A neutral fluorine-site vacancy (site 3 of 3) in a sheet of tin hafnium fluoride (Sn₂HfF₈) (33-atom host supercell) was studied in r²SCAN, where its net spin moment of the cell equals 1 μB and its largest spin moment on one atom equals 0.119 μB.

A substitutional phosphorus impurity at the oxygen site (site 1 of 3) in barium lutetium oxide (Ba₂Lu₂O₅) [Ima2] (1 out of 20) was studied in r²SCAN, where its net spin moment of the cell equals 1 μB and its largest spin moment on one atom equals 0.539 μB.

Within GGA-PBEsol, a substitutional aluminum impurity at the silicon site (next to 3 Fe and 6 Ti) in titanium iron silicide (TiFeSi) [P-62m] (1 out of 9) is found to have a net spin moment of the cell of 5.889 μB and a largest spin moment on one atom of 0.926 μB.

A neutral iodine-site vacancy in ZrCl₂I₂ [P2/c] (30-atom host supercell) was studied in rVV10, where its net spin moment of the cell equals 1 μB and its largest spin moment on one atom equals 0.314 μB.

The neutral fluorine interstitial in α-BiSeO₃Cl (24-atom host supercell) was studied in r²SCAN, where its net spin moment of the cell equals 1 μB and its largest spin moment on one atom equals 0.205 μB.

A neutral rubidium-site vacancy in rubidium vanadium fluoride (Rb₂VF₄) [I4/mmm] (28-atom host supercell) was studied in r²SCAN+rVV10 (remark: doubtful), where its net spin moment of the cell equals 0.114 μB and its largest spin moment on one atom equals 2.225 μB.

Within HISS, a substitutional tantalum impurity at the vanadium site in vanadium molybdenum chromium nitride (VMo₂CrN₄) [P3m1] (1 out of 4) is found to have a net spin moment of the cell of 5.694 μB and a largest spin moment on one atom of 2.451 μB.

Within GGA-PBEsol, a substitutional lead impurity at the germanium site in GeCu₂O₄ [C2/c] (1 out of 4) (remark: doubtful: it relaxed to a cell whose proportions differ from the given one's by over 8%) is found to have a net spin moment of the cell of 0.002 μB and a largest spin moment on one atom of 0.483 μB.

A substitutional germanium impurity at the molybdenum site (site 2 of 2) in zinc molybdenum oxide (Zn₃Mo₂O₉) [P2₁/m] (1 out of 4) was studied in r²SCAN, where its net spin moment of the cell equals 2 μB and its largest spin moment on one atom equals 0.645 μB.

Within r²SCAN+rVV10, a substitutional iodine impurity at the sulfur site in Al₄TeSe₂S [P3m1] (1 out of 4) is found to have a net spin moment of the cell of 1 μB and a largest spin moment on one atom of 0.055 μB.

A neutral yttrium-site vacancy in a sheet of YHBrI (36-atom host supercell) was studied in r²SCAN+rVV10, where its net spin moment of the cell equals 3 μB.

A substitutional iron impurity at the chromium site in Cr-Pd-Ag compound CrPd₉Ag₂ [P4/mmm] (1 out of 4) was studied in r²SCAN (remark: not the ground state; doubtful), where its net spin moment of the cell equals 16.34 μB.

A substitutional tin impurity at the tantalum site in M-TaYO₄ [C2/c] (1 out of 4) was studied in r²SCAN, where its net spin moment of the cell equals 1 μB and its largest spin moment on one atom equals 0.273 μB.

A substitutional antimony impurity at the sulfur site (site 2 of 2) in silver gallium sulfide (AgGaS₂) [Pna2₁] (1 out of 16) was studied in OFR2, where its net spin moment of the cell equals 1 μB and its largest spin moment on one atom equals 0.232 μB.

Within LDA, a neutral aluminum-site vacancy (site 1 of 2) in aluminum tantalum niobium oxide (Al₂TaNbO₈) [Cm] (36-atom host supercell) is found to have a net spin moment of the cell of 3 μB and a largest spin moment on one atom of 0.632 μB.

Within r²SCAN, a substitutional indium impurity at the zinc site in cesium manganese zinc fluoride (Cs₂MnZnF₆) [Fm-3m] (1 out of 4) (remark: doubtful) is found to have a net spin moment of the cell of 19 μB.

A substitutional lanthanum impurity at the strontium site (10-fold site) in Sr₃SiO₅ [I4/mcm] (1 out of 12) was studied in SCAN (remark: doubtful: the moment doesn't fit the electron count, so bands are partly filled on this k-mesh), where its net spin moment of the cell equals 0.873 μB and its largest spin moment on one atom equals 0.256 μB.

Al substituting for Pt in BaPt [P63/mmc] (25% Al) was studied in r²SCAN (remark: doubtful), where its net spin moment of the cell equals 0.277 μB and its largest spin moment on one atom equals 0.026 μB.

Within LDA, F substituting for O (site 4 of 7) in Y3TaO7 [P-1] (1 in 28) is found to have a net spin moment of the cell of 1 μB and a largest spin moment on one atom of 0.359 μB.

Within GGA-PBEsol, C substituting for N (site 1 of 5) in Hf2TiV2N5 [R3m] (1 in 20) (remark: doubtful: the cells may be in different spin or electronic states, so their differences needn't come from the stated change) is found to have a net spin moment of the cell of 0.185 μB.

Within r²SCAN, a substitutional arsenic impurity at the nickel site in L12 Ni₃Mn [Pm-3m] (1 out of 24) (remark: doubtful) is found to have a net spin moment of the cell of 44.01 μB.

Within vdW-DF-cx, a substitutional cobalt impurity at the molybdenum site (site 2 of 2) in α-MoNiO₄ (1 out of 4) (remark: doubtful: the moment doesn't fit the electron count, so bands are partly filled on this k-mesh) is found to have a net spin moment of the cell of 9.388 μB and a largest spin moment on one atom of 1.708 μB.

Within LDA, a substitutional tungsten impurity at the silicon site in thortveitite-type In₂Si₂O₇ (1 out of 6) (remark: doubtful: the moment doesn't fit the electron count, so bands are partly filled on this k-mesh) is found to have a net spin moment of the cell of 1.441 μB and a largest spin moment on one atom of 0.924 μB.

Within HSE, a neutral Cu interstitial in Sr2MgS3 [P-3m1] (24-atom cell) (remark: doubtful) is found to have a net spin moment of the cell of 0.000 μB and a largest spin moment on one atom of 0.000 μB.

A neutral oxygen-site vacancy (site 1 of 5) in VBa₂PO₇ [Cm] (33-atom host supercell) was studied in r²SCAN, where its net spin moment of the cell equals 2 μB and its largest spin moment on one atom equals 1.199 μB.

A neutral silicon antisite on the bismuth site in a sheet of SiBiTe₃ (30-atom host supercell) was studied in MS0 (remark: doubtful), where its net spin moment of the cell equals 0.500 μB and its largest spin moment on one atom equals 0.081 μB.

Ge substituting for Sb in Zn2Si2As3Sb [C2] (1 in 4) was studied in GGA-PBEsol (remark: doubtful), where its net spin moment of the cell equals 0.189 μB and its largest spin moment on one atom equals 0.034 μB.

Within PBEsol+SOC, a substitutional zinc impurity at the aluminum site in Mn-Co-Al compound Mn₂CoAl [F-43m] (25% Zn substitution) (remark: doubtful: the moment doesn't fit the electron count, so bands are partly filled on this k-mesh) is found to have a net spin moment of the cell of 29.32 μB, a largest spin moment on one atom of 3.205 μB and a largest orbital moment on one atom, in size of 0.060 μB.

A substitutional vanadium impurity at the copper site in 2H-CuScO₂ [P6₃/mmc] (5.56% V substitution) was studied in GGA-PBEsol, where its net spin moment of the cell equals 2 μB and its largest spin moment on one atom equals 1.297 μB.

Within r²SCAN, a neutral carbon antisite on the chlorine site (site 1 of 3) in Sr₆CSeCl₆ [P4/mmm] (28-atom host supercell) is found to have a net spin moment of the cell of 2.998 μB.

Zr substituting for Sc in ScO2 [C2/m] (1 in 8) was studied in r²SCAN, where its net spin moment of the cell equals 1 μB and its largest spin moment on one atom equals 0.235 μB.

A neutral barium-site vacancy in lithium barium tantalum oxide (LiBa₄Ta₃O₁₂) [Im-3m] (40-atom host supercell) was studied in LDA, where its net spin moment of the cell equals 2.001 μB and its largest spin moment on one atom equals 0.139 μB.